DFT results

| Crystal | Space group | System | Method | Remark | Formation energy [eV per atom] |
|---|---|---|---|---|---|
| Mg6S5Te | P3m1, No. 156 | - | PBEsol | - | -1.29 |
| KMoTl2F6 | Fm-3m, No. 225 | - | PBE | - | -2.20 |
| iron monoselenide | - | two-dimensional structure | PBEsol | doubtful | -0.29 |
| Ge2SbInTe5 | P3m1, No. 156 | - | LDA | doubtful: it includes the strain energy of another functional's geometry | -0.12 |
| hafnium zirconate | P21/c, No. 14 | - | PBEsol | doubtful: it includes the strain energy of another functional's geometry | -3.51 |
| MnVAs2Br2 | Pm, No. 6 | - | LDA | doubtful | -0.39 |
| HgV2S4 | Fd-3m | - | LDA | doubtful: it includes the strain energy of another functional's geometry | -0.75 |
| Ga2PSb | P3m1 | - | revTPSS | - | -0.15 |
| FeRhNi2 | Pmm2, No. 25 | - | MACE-MPA-0 (machine-learned potential) | - | -0.06 |
| TiNbRu4Al2 | R-3m | - | PBE | - | -0.71 |
| AlIn2GaO6 | R3 | - | MACE-MPA-0+D3(BJ) (machine-learned potential) | - | -2.20 |
| ReSSe | P-6m2, No. 187 | - | PET-OMat-S (machine-learned potential) | doubtful: it includes the strain energy of another functional's geometry | -0.16 |
| LiZr2NiIn | Cmmm, No. 65 | - | AM05 | doubtful: it includes the strain energy of another functional's geometry | -0.22 |
| titanium orthosilicate | F-43m, No. 216 | - | PBE | - | -2.90 |
| SnSrTa2O6 | P4/mmm, No. 123 | - | PBE | - | -2.48 |
| cubic monostrontium ruthenate | Pm-3m, No. 221 | - | RPBE | doubtful: it includes the strain energy of another functional's geometry | -1.65 |
| ZrCr4In8 | Fmm2, No. 42 | - | PBE | - | 0.25 |
| NaMgBi | P4/nmm | - | revTPSS | - | -0.42 |
| Na2ScBiSb | P4/nmm | - | PBEsol | - | -0.15 |
| HgAl2S4 | P-42m, No. 111 | - | PBE | - | -0.82 |
| Na2H2OSe | Pm, No. 6 | - | SevenNet-l3i5 (machine-learned potential) | - | -0.88 |
| Ag2CuSn | P-6m2 | - | PET-MAD-S 1.6 (machine-learned potential) | - | 0.24 |
| Re2Se3Te | P-3m1, No. 164 | - | PBE+D3(BJ) | - | -0.01 |
| Nb3TaC3Si | P3m1 | - | MACE-MPA-0 (machine-learned potential) | - | -0.58 |